Simulation summary

| Crystal | Symmetry | System | Functional | Remark | Result |
|---|---|---|---|---|---|
| Pd3AgSn2Sb6 | R-3 | - | MACE-MPA-0 (machine-learned potential) | - | min. optical phonon freq. at Γ (imag. as negative) 40.78 cm^-1 |
| LaCo2Ga2 | P4/nmm | - | GGA-PBEsol | - | min. optical phonon freq. at Γ (imag. as negative) 60.94 cm^-1 |
| CrMn2AlB4 | Pmmm | - | HSE06 hybrid DFT | - | min. optical phonon freq. at Γ (imag. as negative) 164.6 cm^-1 |
| AlB2-type chromium diboride | - | ε_biax = -1.5% in the (0001) plane | BEEF-vdW | - | min. optical phonon freq. at Γ (imag. as negative) 427.1 cm^-1 |
| C4Te6 | P21/c | at p = 4 GPa | PET-OMAD-S+D3(BJ) (machine-learned potential) | - | min. optical phonon freq. at Γ (imag. as negative) 36.96 cm^-1 |
| ZrHf2N | P4/nmm | - | r2SCAN meta-GGA | - | min. optical phonon freq. at Γ (imag. as negative) 65.41 cm^-1 |
| Pt2Pd3Si4 | P3m1 | - | PET-OMat-S (machine-learned potential) | - | min. optical phonon freq. at Γ (imag. as negative) 34.77 cm^-1 |
| NiAgPd2In2 | P3m1 | - | PET-OMat-S (machine-learned potential) | - | min. optical phonon freq. at Γ (imag. as negative) 67.72 cm^-1 |
| RbLaAs | Imm2 | - | PET-OMat-S (machine-learned potential) | - | min. optical phonon freq. at Γ (imag. as negative) -55.46 cm^-1 |
| Mg2GaVO6 | R3 | in the unit cell of Mg2InVO6 | GGA-PBEsol | - | min. optical phonon freq. at Γ (imag. as negative) 110.2 cm^-1; one-third of the trace of the high-frequency dielectric tensor 5.073; zero-frequency electronic refractive index (directional average) 2.252; optical birefringence (extraordinary minus ordinary) -0.259 |
| VIr4Pd3 | I4/mmm | - | GGA-PBEsol | - | min. optical phonon freq. at Γ (imag. as negative) 94.90 cm^-1 |
| CsCoS2 | Immm | - | PET-OMat-S (machine-learned potential) | doubtful: it relaxed to a cell whose proportions differ from the given one's by over 8% | min. optical phonon freq. at Γ (imag. as negative) 39.52 cm^-1 |
| Sr3In2Cu2O5Se2 | I4/mmm | - | SevenNet-l3i5 (machine-learned potential) | - | min. optical phonon freq. at Γ (imag. as negative) -105.0 cm^-1 |
| Co2AuCuSn4 | P-3m1 | - | HSE06 hybrid DFT | - | min. optical phonon freq. at Γ (imag. as negative) 66.14 cm^-1 |
| Ga2PAs | P3m1 | on the lattice of In2PAs | GFN1-xTB (tight binding) | - | min. optical phonon freq. at Γ (imag. as negative) 48.08 cm^-1 |
| Zn5S2SeTe2 | Cm | - | PET-OMAD-S (machine-learned potential) | - | min. optical phonon freq. at Γ (imag. as negative) 47.43 cm^-1 |
| Nb2Rh3 | I4/mmm | - | PET-OMat-S (machine-learned potential) | - | min. optical phonon freq. at Γ (imag. as negative) 93.59 cm^-1 |
| SrAgO2 | Cmmm | - | MACE-MPA-0 (machine-learned potential) | - | min. optical phonon freq. at Γ (imag. as negative) 49.98 cm^-1 |
| YCuSnS3 | P21/m | - | GGA-PBEsol | - | min. optical phonon freq. at Γ (imag. as negative) 44.09 cm^-1; one-third of the trace of the high-frequency dielectric tensor 10.27; zero-frequency electronic refractive index (directional average) 3.205 |
| PdCu2Al3 | P4/mmm | - | MACE-MPA-0 (machine-learned potential) | - | min. optical phonon freq. at Γ (imag. as negative) 87.88 cm^-1 |
| La2Co2Si | R-3m | - | GGA-PBEsol | - | min. optical phonon freq. at Γ (imag. as negative) 21.09 cm^-1 |
| Fe4IrCoGe2 | P-4m2 | - | MACE-MPA-0 (machine-learned potential) | - | min. optical phonon freq. at Γ (imag. as negative) 85.59 cm^-1 |
| GdCoAl5 | P4/mmm | - | PET-OMat-S (machine-learned potential) | - | min. optical phonon freq. at Γ (imag. as negative) 145.4 cm^-1 |
| La3Pd2Ge2 | Immm | - | PET-OMat-S (machine-learned potential) | - | min. optical phonon freq. at Γ (imag. as negative) 28.14 cm^-1 |